DFT results

Interstitial gold in wurtzite CdSe was studied in DD-RSH-CAM + a hydrogenic model with r2SCAN's band mass (remark: a lower state may be missing; spin-orbit coupling matters here, and is left out; less sure for a partly filled d or f shell; this method missed its lab check), where its (+/0) thermodynamic transition level above the valence band edge equals 2.09 eV and its (+/0) thermodynamic transition level below the conduction band edge equals 0.02 eV.